Task: estimate the DFT (r2SCAN) result for Na2PbSnCl6 in R3 (-3% uniaxial strain along [0001], other dimensions held).
Answer: static dielectric constant κ 19

Q: What does rVV10 give for ZrWSe4 in P2/m, no. 10?
A: The average distance from the W site to its 6 nearest neighbors is 2.614 Å.

Task: estimate the DFT-LDA result for AgSeO3 in P21/m (on the lattice of AgTeO3).
Answer: computed minimum direct band gap 0.715 eV

Task: estimate the optB88-vdW result for NaAgGa2Te4 in I-4, no. 82.
Answer: hole eff. mass (directional harmonic avg.) 0.210 mₑ

Task: estimate the PBE0-1/3 result for Mg2PtO4 in Cmmm.
Answer: computed electronic band gap 5.4 eV

Task: estimate the MGGAC result for T′-La438.
Answer: net magnetic moment μ 0.1 μ_B/atom

Q: What does HSEsol give for W2Ta in Cmmm, no. 65?
A: The frequency of the lowest Γ-point optical mode (negative values denote imaginary frequencies) is 125.2 cm^-1.

Task: estimate the DFT (PBEsol) result for Mg2ZnS3 in Cc, no. 9 (on the lattice of Mg2ZnSe3) (remark: without LO-TO splitting).
Answer: highest Γ-point phonon frequency 275 cm^-1